TASK on r²SCAN geometries run on cubic SrTiO₃ (Pm-3m) with Cl at 1.23% of the O positions and a dopant density of 6.2 × 10²⁰ /cm³, without spin-orbit coupling, periodic arrangement of neutral dopant atoms, undoped bulk r2SCAN cell dimensions (remark: the same calculation in HSE06 missed its lab check; forms that distort the whole host were lower) finished: computed bandgap shift upon doping, measured between the host-like band edges = 0.067 eV
TASK on r²SCAN geometries run on α-Ga₂O₃ (R-3c) doped with Ge on 6.25% of the Ga sites (2.6×10²¹ cm⁻³), without spin-orbit coupling, periodic arrangement of neutral dopant atoms, undoped bulk r2SCAN cell dimensions (remark: the same calculation in HSE06 missed its lab check) finished: computed bandgap shift upon doping, measured between the host-like band edges = -0.252 eV
r2SCAN run on rutile GeO2 (P42/mnm) with Si on 4.17% of the Ge sites (1.5×10²¹ cm⁻³), periodic array of neutral dopants, at the undoped r2SCAN lattice, no spin-orbit coupling (remark: the same calculation in HSE06 missed its lab check) finished: computed bandgap shift upon doping, measured between the host-like band edges = 0.002 eV
LAK on r²SCAN geometries run on CdTe (space group F-43m) doped with 4.5×10²⁰ cm⁻³ As occupying 3.12% of the Te sublattice, without spin-orbit coupling, r2SCAN+rVV10 cell size and shape kept as before doping, periodically spaced neutral dopants (remark: the same calculation in HSE06 missed its lab check) finished: computed bandgap shift upon doping, measured between the host-like band edges = -0.059 eV
TASK on r²SCAN geometries run on cubic SrTiO₃ (Pm-3m) doped with Hf on 6.25% of the Ti sites (1.0×10²¹ cm⁻³), without spin-orbit coupling, periodic arrangement of neutral dopant atoms, undoped bulk r2SCAN cell dimensions (remark: the same calculation in HSE06 missed its lab check; forms that distort the whole host were lower) finished: computed bandgap shift upon doping, measured between the host-like band edges = 0.065 eV
HSE06 on r²SCAN+rVV10 geometries run on R3m γ-InSe with 3.12% As_Se (As concentration 5.3×10²⁰ cm⁻³), bulk, neutral dopants in a periodic supercell, site with 3 In neighbors below the layer midplane (along z), pristine r2SCAN+rVV10 lattice constants, 3m site symmetry, SOC neglected (remark: this method missed its lab check; another form is close in energy, and other methods may prefer it) finished: computed bandgap shift upon doping, measured between the host-like band edges = -0.149 eV
LAK on r²SCAN geometries run on InAlP2 (P-4m2) with Zn on 6.25% of the Al sites (6.8×10²⁰ cm⁻³), ordered alloy, periodic array of neutral dopants, at the undoped r2SCAN lattice, no spin-orbit coupling (remark: the same calculation in HSE06 missed its lab check) finished: computed bandgap shift upon doping, measured between the host-like band edges = -0.020 eV
TASK on r²SCAN+rVV10 geometries run on 2H-phase MoS₂ (P63/mmc) with 1% O-for-S substitution (dopant concentration 3.7×10²⁰ cm⁻³), neutral dopants periodically arranged in the layered bulk, cell fixed to the undoped r2SCAN+rVV10 one, spin-orbit interaction omitted (remark: the same calculation in HSE06 missed its lab check; other states lie between the host-like edges; the band edge that is followed isn't the host's outermost in this method) finished: computed bandgap shift upon doping, measured between the host-like band edges = 0.002 eV
HSE06 on r²SCAN geometries run on Zn2SnO4 (P4122) with Hf on 25% of the Sn sites (3.1×10²¹ cm⁻³), periodic array of neutral dopants, at the undoped r2SCAN lattice, no spin-orbit coupling (remark: this method missed its lab check) finished: computed bandgap shift upon doping, measured between the host-like band edges = 0.298 eV
LAK on r²SCAN geometries run on Si₃Ge (P-4m2 phase) in which phosphorus substitutes for 0.521% of the silicon (1.9×10²⁰ P atoms per cubic centimeter), ordered alloy, neutral dopant array, 4 Si nearest neighbours, unrelaxed cell (undoped r2SCAN lattice), site symmetry -42m, SOC off (remark: the same calculation in HSE06 missed its lab check; another form is close in energy, and other methods may prefer it) finished: computed bandgap shift upon doping, measured between the host-like band edges = -0.006 eV
LAK on r²SCAN geometries run on B-substituted In₂O₃ (Ia-3, 3.12% of In atoms replaced, dopant density 9.5×10²⁰ cm⁻³), neutral impurity under periodic boundary conditions, site surrounded by 6 O, site-symmetry group 1, cell held at the undoped r2SCAN lattice, without spin-orbit coupling (remark: the same calculation in HSE06 missed its lab check; another form is close in energy, and other methods may prefer it; other states lie between the host-like edges) finished: computed bandgap shift upon doping, measured between the host-like band edges = 0.004 eV
r2SCAN run on Si-substituted Zn₂SnO₄ (P₄₁₂₂) (6.25% Sn-site substitution, [Si] = 7.7×10²⁰ cm⁻³), without spin-orbit coupling, periodic arrangement of neutral dopant atoms, undoped bulk r2SCAN cell dimensions (remark: the same calculation in HSE06 missed its lab check; other states lie between the host-like edges) finished: computed bandgap shift upon doping, measured between the host-like band edges = -0.002 eV
r2SCAN run on Ce-substituted Zn₂SnO₄ (P₄₁₂₂) (3.12% Zn-site substitution, [Ce] = 7.7×10²⁰ cm⁻³), uncharged dopants in a regular array, each next to 4 oxygen atoms, r2SCAN lattice as before doping, SOC ignored (remark: the same calculation in HSE06 missed its lab check; the relaxation didn't fully converge) finished: computed bandgap shift upon doping, measured between the host-like band edges = 0.072 eV
LAK on r²SCAN geometries run on Cl-doped wurtzite CdSe (P6₃mc) with 6.25% of the Se sites replaced by Cl (1.1×10²¹ cm⁻³), without spin-orbit coupling, r2SCAN+rVV10 cell size and shape kept as before doping, periodically spaced neutral dopants (remark: the same calculation in HSE06 missed its lab check) finished: computed bandgap shift upon doping, measured between the host-like band edges = -0.113 eV
HSE06 on r²SCAN geometries run on heavily selenium-doped AlP (F-43m, 1.5×10²¹ dopant atoms/cm³ on 6.25% of the phosphorus sites), without spin-orbit coupling, periodic arrangement of neutral dopant atoms, undoped bulk r2SCAN cell dimensions (remark: this method missed its lab check) finished: computed bandgap shift upon doping, measured between the host-like band edges = -0.004 eV
TASK on r²SCAN geometries run on Se-doped SnO₂ (P42/mnm, 3.12% of O sites substituted, 1.7×10²¹ cm⁻³), neutral dopant superlattice, lattice fixed at the undoped r2SCAN value, Cs site, without SOC (remark: the same calculation in HSE06 missed its lab check; another form is close in energy, and other methods may prefer it; other states lie between the host-like edges) finished: computed bandgap shift upon doping, measured between the host-like band edges = 0.292 eV
HSE06 on r²SCAN geometries run on cubic SrTiO3 (Pm-3m) with La on 12.5% of the Sr sites (2.1×10²¹ cm⁻³), periodic array of neutral dopants, at the undoped r2SCAN lattice, no spin-orbit coupling (remark: this method missed its lab check; forms that distort the whole host were lower) finished: computed bandgap shift upon doping, measured between the host-like band edges = 0.173 eV
TASK on r²SCAN geometries run on Ce-substituted rutile GeO₂ (P42/mnm) ([Ce] = 1.5×10²¹ cm⁻³, 4.17% of Ge sites), periodic neutral dopants, r2SCAN lattice of the undoped material, dopant site symmetry mmm, SOC not included (remark: the same calculation in HSE06 missed its lab check; another form is close in energy, and other methods may prefer it; other states lie between the host-like edges) finished: computed bandgap shift upon doping, measured between the host-like band edges = 0.258 eV
TASK on r²SCAN geometries run on AlN (P63mc) with Y on 2.78% of the Al sites (1.3×10²¹ cm⁻³), periodic array of neutral dopants, at the undoped r2SCAN lattice, no spin-orbit coupling (remark: the same calculation in HSE06 missed its lab check; other states lie between the host-like edges) finished: computed bandgap shift upon doping, measured between the host-like band edges = 0.005 eV